Calculated properties

Nb2SSe (Cm) by DFT-PBEsol → electronic density of states near the Fermi level (within about 0.4 eV) 0.631 states/eV per atom, E_rel (reference: Pmm2 ordering, 25% unlike pairs) 1.448 meV/atom
Fe2GaTi (P4/mmm) by rVV10 → elastic stiffness coefficient c12 107.8 GPa, elastic stiffness coefficient c13 144.2 GPa, elastic stiffness coefficient c33 234.0 GPa, elastic stiffness coefficient c44 111.7 GPa, largest atomic spin magnetic moment 0.571 μ_B, magnetocrystalline anisotropy energy E_MCA (positive favors an easy axis) -0.003 meV/atom
Bi2S3 (P31c), +1.6% biaxial strain in the (0001) plane by DFT-PBEsol → directionally averaged hole effective mass (harmonic mean) 0.522 m_0, ΔE vs. the undeformed cell 2.271 meV/atom, ⟨σ_∥⟩ (tension positive) 0.959 GPa
Ge2NiPd (P21/m), -3.6% uniaxial strain along [001] by DFT-PBEsol → electronic density of states near the Fermi level (within about 0.2 eV) 0.302 states/eV per atom, uniaxial stress σ (positive in tension) -3.862 GPa